Simulation summary

- H at the Al/TiN coincidence phase boundary with (111) planes facing each other and Ti-terminated TiN, one solute atom per 0.90 nm², matched at 13:12 surface cells, rotated by 16.1°, TiN strained by -1.7% and -1.7%: DFT-r2SCAN (remark: not checked against measurements; an idealized interface, with no sites tried inside the TiN; the fracture surfaces are metastable; the conductor would break within itself first) free-surface segregation energy from an interstitial site in bulk Al (negative if bound), solute on the Al fracture surface -0.92 eV